Simulation summary

zinc-blende ZnSe, substitutional germanium impurity at the zinc site, spin state with total moment 0 μB for defect charge +2 and 1 μB for defect charge +1 by hybrid DFT (HSE06) (remark: from an extrapolated curve; such barriers missed their lab check, and real ones can be far lower) => classical thermal barrier for electron capture from the 1D configuration-coordinate model, starting charge state +2 0.28 eV
a-In-Ga-Mg-O (In:Ga:Mg = 1:1:1) containing an H_i defect, number of atoms: 154, sample index: 3, Fermi level: CBM, reference: ½H2 by DFT (r2SCAN) (remark: a learned potential made the glass; not checked against measurements) => site-minimum formation energy, charge +1 -0.90 eV, defect formation energy at the lowest-energy site (q = -1, only the hydride counted for q = -1) 0.55 eV
corundum (aluminium oxide), silicon–oxygen defect pair (Si_Al–O_i), charge 0, spin 1/2, about C1 symmetry, nucleus: Al with 6 O at 1.83 to 2.03 Å, 1.85 Å from the atom with the most spin by hybrid DFT (HSE06) (remark: this charge is never the stable one; the isotropic part lacks core polarization) => isotropic hyperfine parameter a for ²⁷Al -13.3 MHz, ²⁷Al dipolar hyperfine coupling b (A∥ = a_iso + 2b) 0.78 MHz
aqueous-phase Si–N bond cleavage by H2O in the silicon nitride model cluster SiF3-NHSiH3, no additional explicit waters, 1 M etchant, associative pathway by DLPNO-CCSD(T)/CBS//B3LYP-D4 plus ωB97M-V/SMD solvation (remark: this method missed its lab check) => relative Gibbs energy of the pre-reactive complex (25 °C, separated reactants as zero) 18.0 kJ/mol, relative Gibbs energy of TS1 (Si-O bond forming and H transfer, 25 °C, separated reactants taken as zero) 116.0 kJ/mol, G(adduct intermediate) − G(separated reactants) at 25 °C -18.7 kJ/mol, ΔG_TS2 relative to the free reactants (Si-N breaking, T = 25 °C) -3.5 kJ/mol, G_rel of the product complex (25 °C, reference: infinitely separated reactants) -12.7 kJ/mol
Si0.5Ge0.5(100)-(2×1), with one H on each dimer atom, then modified (H replaced by F: 0.8 per nm²), recoil ejection of SiF from the surface, kick along the outward normal to the group SiF as a whole, which has 2 Si-Si and 1 Si-Ge bonds to the surface and whose Si lies 1.57 Å below the highest atom, 1.22 nm² cell at 0 K by DFT (r2SCAN) => pre-kick average length of its Si-Si surface bonds 2.35 angstrom, r(Si–Ge) of the bond to the substrate prior to the kick 2.46 angstrom, Si-F bond length within the group before the kick 1.62 angstrom, Q_Bader(group) before recoil -0.02 e
HfO2 with an interfacial layer of SiO2 on Si0.75Ge0.25(001) strained to match silicon, added Sb atom (bonded to 2 Ge at 2.59 to 2.60 Å and 1 Si at 2.63 Å; 0.2 Å into the Si0.75Ge0.25 from the Si0.75Ge0.25/SiO2 interface at the channel's lower face) at a Si dangling bond (backed by two Ge and one Si) with Sb in place of the Si (charge 0; 0.2 Å into the Si0.75Ge0.25 from the Si0.75Ge0.25/SiO2 interface at the channel's lower face) in a stack by hybrid DFT (HSE06) (remark: one small model of the interface; the alloy is an ordered stand-in) => Sb IAO charge (ground state) 0.07 e
an adlayer of acac on Pt(111), 1.29 nm² cell, acac: acetylacetonate by rev-vdW-DF2 (remark: not checked against measurements; at best metastable in rev-vdW-DF2; a forced packing, past saturation) => ΔEf per adsorbate at θ = 7.0 nm⁻² (ref. CH4(g), H2O(g), H2(g)) 6.28 eV
a-Ga-Zn-O (cation ratio Ga:Zn = 5:1), O atom (bonded to 3 Ga; 2.90 Å from the defect) at an O vacancy holding one H (charge +1; as H on metal; the missing O was bonded to 2 Ga and 1 Zn; nearest metals Ga at 1.8 Å, Ga at 2.2 Å, Zn at 2.4 Å, Ga at 2.9 Å and Ga at 3.1 Å) by HSE06 on r2SCAN geometries (remark: such values missed their lab check; a learned potential made the glass) => ¹⁷O quadrupolar coupling constant C_Q 6.27 MHz
a-In-Zn-O (cation ratio In:Zn = 1:2), In atom (bonded to 5 O at 2.07 to 2.28 Å) (the higher in coupling of 2 such), pristine structure from quench run 6 by DFT (r2SCAN) (remark: such values missed their lab check, which had only other elements; a learned potential made the glass; the sign means little, as η is near 1) => C_Q (e²qQ/h) of ¹¹⁵In 282 MHz, asymmetry ηQ of the quadrupole coupling tensor 0.92
Rh(acac)(CO)2* → Rh(CH3C(O)CHC(CH2)O)(CO)2* + H* on Rh(111) with a CO precoverage of 3.8 per nm², 1.57 nm² cell, acac: acetylacetonate by rev-vdW-DF2 (remark: this method missed its lab check on clean surfaces' barriers) => activation energy from the adsorbed reactant 0.46 eV, saddle-point energy with respect to the gaseous reactant -3.05 eV, difference in gas-referenced transition-state energy between the covered and clean surfaces (covered − clean) -0.12 eV
Al(111) (clean surface), C atom (bonded to H, 2 C and Hf; one of 5 alike) of intact adsorbed HfCp(NMe2)3, at a coverage of 0.91/nm² by RPBE ΔSCF on r2SCAN+rVV10 geometries (remark: not checked against measurements; the hole is probably overscreened in this small cell; a charge-transfer final state, so the main line may lie higher) => core-level C 1s binding-energy shift (relative to C bonded to H, 2 C and Hf in gaseous HfCp(NMe2)3, after adding the adsorbate-free surface's work function) -0.22 eV
Si(111), with one OH on each top Si atom, ordered monolayer of the aminosilane C14H16F17NSi (O-H* + R-SiMe2(NMe2) → O-SiMe2R* + HNMe2, R = 1H,1H,2H,2H-perfluorodecyl), 3.13 molecules per nm², 2 per cell by rev-vdW-DF2 => number of gauche defects in the tails 0 per cell, avg. no. of bonds to substrate 1 per molecule, mean bond length between adsorbate Si and surface O 1.67 angstrom